Calculated properties

hydroxylated (101) face of α-cristobalite (SiO2) bearing 4.9 Q³ silanols per nm², etch step (*O)3SiF + H2O(g) + H2O(g) → (*O)2SiF(OH) + *OH + H2O(g) (H2O breaking the Si-O back bond, with a second H2O as the proton's relay), computational cell spanning 1.63 nm² in the surface plane by HSE06-D3(BJ)//r2SCAN+rVV10 with a CCSD(T) cluster correction (remark: not checked against measurements; a better way to the gas may need less) -> desorption energy of the gas-phase product 0.38 eV